First-principles data

orthorhombic BeMgK$_2$P$_2$ (Ibam, No. 72) by hybrid DFT (HSE06) → calculated lowest direct bandgap 2.44 eV, calculated band gap with SOC 2.39 eV
monoclinic WLa$_3$O$_7$ (P2$_1$/m, No. 11) by r2SCAN+U → electron occupation of the 2p subshell per oxygen atom 4.8, O 2p-band center vs. VBM (occupied states) -3.81 eV
trigonal Be$_8$Os$_3$Ti (P3m1, No. 156) by DFT (r2SCAN) → intraband plasma frequency 3.73 eV, rms electron group velocity at E$_F$ 3.76 ×10⁵ m/s, product of resistivity and mean free path 14.1 ×10⁻¹⁶ Ω m², lowest free-carrier plasma energy 2.91 eV, maximum plasma frequency 4.08 eV, product of resistivity and electron mean free path along the most favourable axis 11.9 ×10⁻¹⁶ Ω m²
orthorhombic Bi$_2$Se$_2$S (Immm, No. 71) by r2SCAN+rVV10 → K/μ 1.78, compressional wave velocity 2.98 km/s, v$_t$ 1.69 km/s, mean sound speed 1.88 km/s, T$_{Debye}$ 182 K, minimum lattice contribution to the thermal conductivity 0.37 W/m-K
monoclinic GdCl$_2$F (C2/c, No. 15) by r2SCAN shifted to the HSE06 gap → direct absorption onset at α = 1 μm⁻¹ 6.32 eV, calculated absorption onset energy minus bandgap 0.04 eV, direct absorption onset at α = 10 μm⁻¹ 6.67 eV, direct optical absorption coefficient α at λ = 589 nm 0.00 per μm, ideal PCE at 0.5 μm absorber thickness (direct transitions only) 0.0 %
tetragonal PaBaCsO$_4$ (I4mm, No. 107) by r2SCAN shifted to the HSE06 gap → direct absorption onset at α = 1 μm⁻¹ 5.34 eV, calculated absorption onset energy minus bandgap 0.29 eV, direct absorption onset at α = 10 μm⁻¹ 6.06 eV, direct optical absorption coefficient α at λ = 589 nm 0.00 per μm, ideal PCE at 0.5 μm absorber thickness (direct transitions only) 0.0 %
Cs3Pm3NpS8 (R-3m) by r2SCAN+rVV10 → electron occupation of the 3p subshell per sulfur atom 4.8, S 3p-band center vs. VBM (occupied states) -1.91 eV
orthorhombic TiPS (Immm, No. 71) by DFT (r2SCAN) → bulk modulus 126 GPa
tetragonal VNi$_2$AgS$_4$ (P$\bar{4}$2m, No. 111) by DFT (r2SCAN) → volume dependence of the magnetic moment, ∂ln m/∂ln V 1.14, incompressibility K 40.2 GPa
Gd2Co7-type Ni$_7$Pr$_2$ by DFT (r2SCAN) → mean atoms-in-molecules (AIM) basin volume for Pr 18.4 Å3, mean atoms-in-molecules (AIM) basin volume for Ni 13.5 Å3
K3TaPo2Se2 (Fmm2) by r2SCAN shifted to the HSE06 gap+SOC → refractive index along the a axis at 589 nm 2.57, RI at 589 nm (along b) 2.87, refractive index n in the crystallographic c direction at λ = 589 nm 2.75
Cu2S (Pnma) by DFT (r2SCAN) → energy separation between the two highest valence bands 0.00 eV
orthorhombic Zn$_2$Tm (Imma, No. 74) by DFT (r2SCAN) → mean atoms-in-molecules (AIM) basin volume for Tm 16.6 Å3, mean atoms-in-molecules (AIM) basin volume for Zn 20.0 Å3
orthorhombic Co$_2$YLa (Amm2, No. 38) by DFT (r2SCAN) → mean atoms-in-molecules (AIM) basin volume for La 25.7 Å3, mean atoms-in-molecules (AIM) basin volume for Y 18.9 Å3, mean atoms-in-molecules (AIM) basin volume for Co 23.6 Å3
orthorhombic PtPd$_5$Zr$_2$ (Pbam, No. 55) by DFT (r2SCAN) → average Bader charge of Zr 1.84 e, average Bader charge of Pd -0.54 e, average Bader charge of Pt -0.95 e
AcOAt (P4/nmm) by r2SCAN+rVV10 → effective mass of electrons 0.30 mₑ
tetragonal Al$_8$GaAu$_4$Sr (P4mm, No. 99) by DFT (r2SCAN) → reflectance at 450 nm 44 %, reflectance at 550 nm 33 %, reflectance at 633 nm 51 %, reflectance at 650 nm 56 %
rhombohedral PtBa$_2$Ge (R3m, No. 160) by r2SCAN+rVV10 → dip position in the reflection spectrum 410 nm, R$_{min}$ at the reflectivity dip 23 %
tetragonal Ir$_2$MnW (P4/mmm, No. 123) by DFT (r2SCAN) → total magnetic moment per atom 0.39 μB per atom
τ-zirconium hydrogen phosphate by DFT (r2SCAN) → electron occupation of the 2p subshell per oxygen atom 5.0, O 2p-band center vs. VBM (occupied states) -2.83 eV
triclinic Zn$_2$NaRb$_7$O$_6$ (P$\bar{1}$, No. 2) by DFT (r2SCAN) → C11 50.6 GPa, C12 26.7 GPa, C13 24.3 GPa, C22 42.2 GPa, C23 20.3 GPa, C33 50.8 GPa
cubic ZnPtZrMg (F$\bar{4}$3m, No. 216) by DFT (r2SCAN) → distance between the nearest magnesium and platinum atoms 2.82 Å, distance between the nearest zirconium and platinum atoms 2.82 Å, distance between the nearest zirconium and zinc atoms 2.82 Å
monoclinic TaLaSr$_2$O$_6$ (C2/m, No. 12) by DFT (r2SCAN) → electron occupation of the 5d subshell per lanthanum atom 1.2, La 5d-band center vs. VBM (occupied states) -2.24 eV, electron occupation of the 4f subshell per lanthanum atom 0.3, La 4f-band center vs. VBM (occupied states) -1.18 eV, electron occupation of the 5d subshell per tantalum atom 2.3, Ta 5d-band center vs. VBM (occupied states) -3.12 eV
monoclinic UCdPb$_2$O$_6$ (P2$_1$/c, No. 14) by DFT (r2SCAN) → electron effective mass at 12° from c* 20 mₑ, electron effective mass m$_e$* along the b direction 21 mₑ, conduction-band effective mass at 12° from the a axis 43 mₑ
La4PdAg3 (Pmm2) by DFT (r2SCAN) → incompressibility K 53.1 GPa
Ag2BeSiSe4 (I-4) by DFT (r2SCAN) → C16 0.3 GPa
HfCuSi (Pnma) by DFT (r2SCAN) → average Bader charge of Hf 1.52 e, average Bader charge of Cu -0.56 e, average Bader charge of Si -0.96 e
tetragonal AlAu$_2$LaSi (P4/nmm, No. 129) by DFT (r2SCAN) → electron occupation of the 3p subshell per aluminum atom 2.3, normalized first moment of the occupied Al 3p projected density of states about E$_F$ -3.22 eV, electron occupation of the 3p subshell per silicon atom 3.0, normalized first moment of the occupied Si 3p projected density of states about E$_F$ -3.42 eV
rhombohedral ZnNi$_2$Sc$_4$ (R$\bar{3}$m, No. 166) by DFT (r2SCAN) → cell volume per atom 18.1 Å³ per atom
orthorhombic InB$_3$O$_6$ (Ibam, No. 72) by DFT (r2SCAN) → K/μ 2.66, compressional wave velocity 7.45 km/s, v$_t$ 3.73 km/s, mean sound speed 4.18 km/s, T$_{Debye}$ 593 K, minimum lattice contribution to the thermal conductivity 1.9 W/m-K
cubic Ru$_2$MnV (Fm$\bar{3}$m, No. 225) by DFT (r2SCAN) → density of electronic states at ε$_F$ 0.62 per eV per atom
orthorhombic Cr$_2$TiB$_4$ (Immm, No. 71) by DFT (r2SCAN) → electron occupation of the 3d subshell per titanium atom 2.9, normalized first moment of the occupied Ti 3d projected density of states about E$_F$ -3.38 eV, electron occupation of the 3d subshell per chromium atom 5.1, normalized first moment of the occupied Cr 3d projected density of states about E$_F$ -2.58 eV, electron occupation of the 2p subshell per boron atom 2.6, normalized first moment of the occupied B 2p projected density of states about E$_F$ -5.05 eV